cubic ordered Mg₀.₂₅Cd₀.₇₅Se (#215), lattice parameters set to MgCd₃S₄ values
functional: DD-r²SCANH
theoretical VBM–CBM gap: 2.95 eV

LiAlF4 (Cmmm)
functional: PBEsol+SOC
theoretical VBM–CBM gap: 7.61 eV

trigonal Ca₃Al₃Si₂NbO₁₄ (#150)
functional: r²SCANh
theoretical VBM–CBM gap: 5.35 eV

orthorhombic ordered PbGe₀.₅Si₀.₅ (#24)
functional: MS1
theoretical VBM–CBM gap: 0.00 eV

AgAuAs2O4 (Pm)
functional: DFT-PBEsol
theoretical VBM–CBM gap: 1.30 eV

tetragonal TaAs (#109), +1% uniaxial strain parallel to [001]
functional: DFT-r2SCAN
theoretical VBM–CBM gap: 0.00 eV

rhombohedral CdIn₄P₄Se (#160), shear strain of +3.6% between the [1-100] and [11-20] directions
functional: DFT-HSE06
theoretical VBM–CBM gap: 1.10 eV

Li2HgSiS2Se2 (Fmm2)
functional: HISS+SOC
theoretical VBM–CBM gap: 2.79 eV

monoclinic Fe₂GaC (#12)
functional: PBEsol+SOC
remark: not the ground state
theoretical VBM–CBM gap: 0.00 eV

trigonal Hf₃PtS₃Se₅ (#156)
functional: DFT-HSE06
theoretical VBM–CBM gap: 0.73 eV

cubic Ni₂SnO₄ (#227), lattice parameters set to Ni₂GeO₄ values
functional: r²SCAN+rVV10
theoretical VBM–CBM gap: 0.61 eV

trigonal ordered Cd₀.₅Zn₀.₅S (#156), (0001) biaxial strain, ε∥ = +2%, ε⊥ = 0
functional: DFT-HSE06
theoretical VBM–CBM gap: 2.25 eV

tetragonal KAu₂P₂ (#139)
functional: BEEF-vdW
theoretical VBM–CBM gap: 0.00 eV

tetragonal MgScNO (#123), -2.4% uniaxial strain parallel to [001]
functional: DD-RSH-CAM
theoretical VBM–CBM gap: 2.39 eV

trigonal Te (#152), -1% uniaxial strain parallel to [0001]
functional: GW (G0W0@r²SCAN)
theoretical VBM–CBM gap: 1.14 eV
experimental value: unstrained Te (P3121): band gap = 0.32 eV (298 K)

rhombohedral LiFeF₆ (#148)
functional: DFT-HSE06
theoretical VBM–CBM gap: 4.02 eV